DFT results

At the r2SCAN+rVV10 level, one He atom in SiN:H (Si-rich, amorphous, H content 13 at.%, model Si₅₂N₅₆H₁₆) (at one cell's bottleneck, in a ring of 4 Si and 4 N atoms, centred 1.87 Å from the nearest atom of the undisturbed glass, closest contact He to N 2.01 Å, at the transition state) (remark: the glass is a bond-switching model) shows a net charge on the He atom by Bader partitioning of -0.07 e, a maximum host-atom displacement of 1.79 Å and a strain energy E_strain of the host glass of 0.26 eV.